First-principles data

Calculations on MoPdSe4 (space group P21/c) with optB88-vdW yield an average DOS within approximately ±0.4 eV of the Fermi level of 0.603 states/eV per atom.

With optB86b-vdW, we obtain for monoclinic ordered In$_{0.625}$Ga$_{0.375}$Bi (space group C2/m) an average DOS within approximately ±0.4 eV of the Fermi level of 0.616 states/eV per atom.

With HSE, we obtain for monoclinic Mn$_5$B$_2$ (manganese boride) (space group C2/c) (+3% uniaxial strain parallel to [010]) (remark: doubtful: the result may owe much to the strain of another method's geometry) an average DOS within approximately ±0.4 eV of the Fermi level of 0.311 states/eV per atom, a degree of spin polarisation around E$_F$ of -19.79 % and a largest local spin magnetic moment μ$_{spin}$ of 3.183 μ_B.

With r²SCAN, we obtain for trigonal Ti$_3$VC$_2$P$_2$ (space group P-3m1) (+2.4% uniaxial strain parallel to [0001]) an average DOS within approximately ±0.4 eV of the Fermi level of 0.440 states/eV per atom, a strain-induced change in total energy of 6.478 meV atom⁻¹ and an applied uniaxial stress (σ > 0 for tension) of 6.989 GPa.

With GGA-PBEsol, we obtain for tetragonal Sc$_3$Ta$_2$N$_5$O$_2$ (space group I4/mmm) an average DOS within approximately ±0.4 eV of the Fermi level of 0.086 states/eV per atom.

With GGA-PBEsol, we obtain for tetragonal Ti-Cr-Mn-Rh compound TiCrMn$_2$Rh$_{12}$ (space group I4/mmm) an average DOS within approximately ±0.4 eV of the Fermi level of 1.010 states/eV per atom, a degree of spin polarisation around E$_F$ of 25.81 % and a largest local spin magnetic moment μ$_{spin}$ of 2.914 μ_B.

Calculations on hexagonal Nb$_3$AlN$_2$ (niobium aluminum nitride) (space group P6$_3$/mmc) (under biaxial strain of -3% in the (0001) plane, other dimensions fixed) with SCAN+rVV10 yield an average DOS within approximately ±0.4 eV of the Fermi level of 0.600 states/eV per atom.

With DFT-LDA, we obtain for orthorhombic Ru$_4$IrPtNi$_2$Al$_8$ (space group Fmm2) an average DOS within approximately ±0.4 eV of the Fermi level of 0.298 states/eV per atom.

With GGA-PBEsol, we obtain for Re2S2TeSe (space group Imm2) an average DOS within approximately ±0.4 eV of the Fermi level of 0.188 states/eV per atom.

With GGA-PBEsol, we obtain for orthorhombic La$_4$AsSe$_2$S (space group Fmmm) an average DOS within approximately ±0.4 eV of the Fermi level of 0.505 states/eV per atom.

With TM, we obtain for Ta4Se3S5 (space group R3m) an average DOS within approximately ±0.4 eV of the Fermi level of 0.464 states/eV per atom.

With GGA-PBEsol, we obtain for rhombohedral Y$_5$Ti$_3$N$_8$ (yttrium titanium nitride) (space group R-3m) (-1.6% uniaxial strain parallel to [1-100]) an average DOS within approximately ±0.4 eV of the Fermi level of 0.262 states/eV per atom, a strain-induced change in total energy of 3.401 meV atom⁻¹ and an applied uniaxial stress (σ > 0 for tension) of -5.644 GPa.

Calculations on monoclinic CoPd$_2$NiSi$_4$ (cobalt palladium nickel silicide) (space group Pm) (-2% (001) biaxial strain) with LAK yield an average DOS within approximately ±0.4 eV of the Fermi level of 0.260 states/eV per atom.

Calculations on monoclinic Cu$_2$SiSe$_3$ (space group Cm) with GGA-PBEsol (remark: doubtful: it relaxed to a cell whose proportions differ from the given one's by over 8%) yield an average DOS within approximately ±0.4 eV of the Fermi level of 0.154 states/eV per atom.

Calculations on orthorhombic Co$_6$Mg$_3$Al$_2$Si (cobalt magnesium aluminum silicide) (space group Immm) (at 1.5 GPa) with DFT-LDA yield an average DOS within approximately ±0.4 eV of the Fermi level of 0.723 states/eV per atom.

Calculations on monoclinic Hf$_3$TiRh$_4$Si$_4$ (hafnium titanium rhodium silicide) (space group Cm) with r²SCAN yield an average DOS within approximately ±0.4 eV of the Fermi level of 0.606 states/eV per atom and an energy difference ΔE with respect to the Pm ordered configuration of 0.901 meV atom⁻¹.

With LAK, we obtain for trigonal Sn$_9$Si$_2$C (space group P3m1) an average DOS within approximately ±0.4 eV of the Fermi level of 0.162 states/eV per atom.

Calculations on monoclinic Y$_6$As$_2$SbBi$_3$ (space group C2/m) with vdW-DF2 yield an average DOS within approximately ±0.4 eV of the Fermi level of 0.158 states/eV per atom.

Calculations on tetragonal La-Pb-Al compound La$_{12}$Pb$_3$Al (space group P4/mmm) with HSE yield an average DOS within approximately ±0.4 eV of the Fermi level of 1.020 states/eV per atom.

With DFT-LDA, we obtain for monoclinic Sn$_2$Ta$_2$Se$_7$Te (space group Pm) an average DOS within approximately ±0.4 eV of the Fermi level of 0.426 states/eV per atom.

Calculations on Mo3IrPtAl3 (space group P3) (P3 order with 50% unlike pairs) with HSE03 yield an average DOS within approximately ±0.4 eV of the Fermi level of 0.657 states/eV per atom.

With SCAN, we obtain for trigonal Hf$_4$MoSe$_8$Te$_2$ (space group P3m1) an average DOS within approximately ±0.4 eV of the Fermi level of 0.330 states/eV per atom.

Calculations on PdAgZnAl (space group P-43m) with r²SCAN yield an average DOS within approximately ±0.4 eV of the Fermi level of 0.270 states/eV per atom and an energy difference ΔE with respect to the F-43m ordered configuration of -9.077 meV atom⁻¹.

With r²SCAN, we obtain for monoclinic V-Pd compound V$_5$Pd$_7$ (space group C2/m) an average DOS within approximately ±0.4 eV of the Fermi level of 0.927 states/eV per atom.

Calculations on monoclinic Hf$_4$CoNi$_3$Si$_4$ (hafnium cobalt nickel silicide) (space group Pm) with optB88-vdW yield an average DOS within approximately ±0.4 eV of the Fermi level of 0.556 states/eV per atom.

With BLYP, we obtain for TaRuCu3Pt (space group Cm) (Cm order with 33% unlike pairs) an average DOS within approximately ±0.4 eV of the Fermi level of 0.630 states/eV per atom.

With GGA-PBEsol, we obtain for rhombohedral GaAl$_6$P$_6$Sb (space group R3m) an average DOS within approximately ±0.4 eV of the Fermi level of 0.064 states/eV per atom.

With r²SCAN, we obtain for orthorhombic Nb-Co compound Nb$_{15}$Co (space group Cmmm) (ε = +1.6% along [010], all other strain components zero) an average DOS within approximately ±0.4 eV of the Fermi level of 1.153 states/eV per atom, a strain-induced change in total energy of 2.947 meV atom⁻¹ and an applied uniaxial stress (σ > 0 for tension) of 3.280 GPa.

With GGA-PBEsol, we obtain for trigonal Ti$_4$Al$_2$CN (space group P-31m) (at 5 GPa) an average DOS within approximately ±0.4 eV of the Fermi level of 0.411 states/eV per atom.

Calculations on tetragonal Cr-Mo-Mn-Rh compound CrMoMn$_2$Rh$_{12}$ (space group I4/mmm) with GGA-PBEsol yield an average DOS within approximately ±0.4 eV of the Fermi level of 0.941 states/eV per atom, a degree of spin polarisation around E$_F$ of 29.78 % and a largest local spin magnetic moment μ$_{spin}$ of 3.092 μ_B.

Calculations on rhombohedral Y$_3$MoS$_6$ (yttrium molybdenum sulfide) (space group R-3) with SOGGA (remark: not the ground state; doubtful: the cells may be in different spin or electronic states, so their differences needn't come from the stated change) yield an average DOS within approximately ±0.4 eV of the Fermi level of 0.347 states/eV per atom.

With HSE, we obtain for orthorhombic La-Y-Pt-Cu compound La$_2$Y$_2$PtCu$_3$ (space group Pmm2) (Pmm2-type order, 50% pairs of dissimilar atoms) an average DOS within approximately ±0.4 eV of the Fermi level of 0.682 states/eV per atom.